Computed values

- Sc<sub>3</sub>Au<sub>4</sub>Zn<sub>2</sub>Ga<sub>2</sub> (space group P-3m1): r2SCAN meta-GGA colour parameter L* 79, a* coordinate in CIELAB color space -4, CIE b* 4, chroma C* 5
- RhAg2Zn5 (space group I4/mmm): r2SCAN meta-GGA colour parameter L* 80, a* coordinate in CIELAB color space 7, CIE b* 6, chroma C* 9
- AlB2-type uranium diboride: r2SCAN meta-GGA colour parameter L* 83, a* coordinate in CIELAB color space -2, CIE b* 5, chroma C* 6
- TmOsB2 (space group Pnma): r2SCAN meta-GGA colour parameter L* 74, a* coordinate in CIELAB color space 0.00, CIE b* 2, chroma C* 2
- ZrPtAl<sub>5</sub> (space group P4/mmm): r2SCAN meta-GGA colour parameter L* 76, a* coordinate in CIELAB color space 2, CIE b* 3, chroma C* 4
- SrInSn4 (space group F-43m): r2SCAN meta-GGA colour parameter L* 89, a* coordinate in CIELAB color space 2, CIE b* 0.00, chroma C* 2
- Cu2At3 (space group Imm2): r2SCAN+rVV10 colour parameter L* 37, a* coordinate in CIELAB color space 2, CIE b* -15, chroma C* 15
- ScGa<sub>6</sub> (space group P4/nbm): r2SCAN meta-GGA colour parameter L* 85, a* coordinate in CIELAB color space 1, CIE b* -2, chroma C* 2
- CaPtAu (space group Imma): r2SCAN meta-GGA colour parameter L* 81, a* coordinate in CIELAB color space 4, CIE b* 3, chroma C* 5
- NbV<sub>2</sub>Mo<sub>2</sub> (space group R-3m): r2SCAN meta-GGA colour parameter L* 82, a* coordinate in CIELAB color space 0.00, CIE b* 4, chroma C* 4
- La3YBi4 (space group Cmmm): r2SCAN+rVV10 colour parameter L* 69, a* coordinate in CIELAB color space 0.00, CIE b* -1, chroma C* 1
- Mg2Ag7Al2 (space group Imm2): r2SCAN meta-GGA colour parameter L* 87, a* coordinate in CIELAB color space -1, CIE b* -2, chroma C* 2
- RuIrGa<sub>2</sub> (space group Fm-3m): r2SCAN meta-GGA colour parameter L* 69, a* coordinate in CIELAB color space -2, CIE b* -6, chroma C* 6
- ordered SrSn<sub>1.5</sub>Ge<sub>0.5</sub> (space group Imm2): r2SCAN meta-GGA colour parameter L* 73, a* coordinate in CIELAB color space -4, CIE b* -3, chroma C* 5
- CmSiO<sub>4</sub> (space group I4<sub>1</sub>/amd): r2SCAN meta-GGA colour parameter L* 38, a* coordinate in CIELAB color space 10, CIE b* 17, chroma C* 20
- Pd<sub>14</sub>ZnBi (space group P4/mmm): r2SCAN meta-GGA colour parameter L* 84, a* coordinate in CIELAB color space 2, CIE b* 4, chroma C* 5